Formula & System & Method & Remark & Binding energy (positive if bound) relative to 2 separate atoms of interstitial H 5.2 Å into the amorphous Al2O3 (Fermi level at the VBM of amorphous InGaZnO4) [eV] & Binding energy (positive if bound) relative to 2 separate atoms of interstitial H 5.2 Å into the amorphous Al2O3 (Fermi level at mid-gap of amorphous InGaZnO4) [eV] & Binding energy (positive if bound) relative to 2 separate atoms of interstitial H 5.2 Å into the amorphous Al2O3 (Fermi level at the CBM of amorphous InGaZnO4) [eV] \\
\hline
O vacancy decorated with 2 H atoms near the amorphous Al$_{2}$O$_{3}$/amorphous InGaZnO$_{4}$ interface & 0.6 Å from interface 1 on the amorphous Al$_{2}$O$_{3}$ side & r2SCAN & one site in one model; a lower structure may be missing; the passivant doesn't stay bonded at the defect; not checked against measurements & -0.33 & -0.33 & -0.33 \\